| crystal | symmetry | functional | result |
|---|---|---|---|
| C12H8O2N4 | C2/m | r²SCAN+rVV10 | elastic constant (C46) -0.7 GPa |
| KPbO2 | P-1 | r²SCAN | elastic constant (C11) 55.8 GPa; elastic constant (C12) 23.4 GPa; elastic constant (C13) 21.7 GPa; elastic constant (C22) 104 GPa; elastic constant (C23) 22.1 GPa; elastic constant (C33) 67.2 GPa |
| IrNiTi4 | P4/mmm, No. 123 | r²SCAN | elastic constant (C11) 299 GPa; elastic constant (C12) 105 GPa; elastic constant (C13) 130 GPa; elastic constant (C33) 219 GPa; elastic constant (C44) 94.1 GPa; elastic constant (C66) 78.5 GPa |
| Al4NiRhY2 | Amm2, No. 38 | r²SCAN | elastic constant (C44) 41.5 GPa; elastic constant (C55) 59.7 GPa; elastic constant (C66) 96.3 GPa |
| Nb2NiZn | P4/mmm, No. 123 | r²SCAN | elastic constant (C11) 223 GPa; elastic constant (C12) 166 GPa; elastic constant (C13) 135 GPa; elastic constant (C33) 249 GPa; elastic constant (C44) 114 GPa; elastic constant (C66) 17.2 GPa |
| TiMoN | P4/nmm | r²SCAN | elastic constant (C11) 455 GPa; elastic constant (C12) 103 GPa; elastic constant (C13) 188 GPa; elastic constant (C33) 491 GPa; elastic constant (C44) 112 GPa; elastic constant (C66) 159 GPa |
| O6RhSr2Zn | P2_1/c, No. 14 | r²SCAN | elastic constant (C44) 61.5 GPa; elastic constant (C55) 69.9 GPa; elastic constant (C66) 34.1 GPa; elastic constant (C15) -4.4 GPa; elastic constant (C25) -0.4 GPa; elastic constant (C35) 2.3 GPa |
| BaMg2Pd | Cmcm, No. 63 | r²SCAN | elastic constant (C44) 18.4 GPa; elastic constant (C55) 23.3 GPa; elastic constant (C66) 21.2 GPa |
| O12P4Ti | C2/c, No. 15 | r²SCAN | elastic constant (C46) 7.5 GPa |
| Dy2GeO5 | C2/c, No. 15 | r²SCAN | elastic constant (C11) 204 GPa; elastic constant (C12) 56.2 GPa; elastic constant (C13) 65.1 GPa; elastic constant (C22) 149 GPa; elastic constant (C23) -3.6 GPa; elastic constant (C33) 153 GPa |
| O7Sc2Ti2 | C2/m, No. 12 | r²SCAN | elastic constant (C11) 285 GPa; elastic constant (C12) 121 GPa; elastic constant (C13) 114 GPa; elastic constant (C22) 180 GPa; elastic constant (C23) 105 GPa; elastic constant (C33) 218 GPa |
| inverse spinel Fe2NiO4 | Imma, No. 74 | r²SCAN+U | elastic constant (C44) 85.3 GPa; elastic constant (C55) 90.3 GPa; elastic constant (C66) 60.6 GPa |